r²SCAN gives SnCo2Nb (space group Fm-3m) a calculated density of 9.361 g/cm3, a mean NN distance of 2.667 Å, an a of 6.160 Å and an average nearest-neighbor distance at the 8-coordinate Nb site of 2.667 Å. Experiment gives it a density of 9.43 g/cm³ (AlCu2Mn type, X-ray density) and a = 6.146 Å (AlCu2Mn type, powder).

WC gives AuPd2La (space group R-3m) a computed band gap of 0.0 eV.